Computed values

formula  case  theory  remark  χ (from bulk CBM, face with higher E<sub>vac</sub>) [eV]  electron affinity from the bulk CBM at the surface with the lower vacuum level [eV]
vacuum-separated HfO<sub>2</sub> (100) slab containing 6 cation planes and constructed from the antipolar orthorhombic structure (space group Pbca)  atomic oxygen chemisorbed as peroxide, 2 per side in each 26 Å² surface cell, axes of the 10.0 × 5.2 × 5.0 Å cell  one-shot HSE06 on r2SCAN+rVV10 orbitals and geometries  not checked against measurements; the k-mesh can miss a band edge  4.29  2.97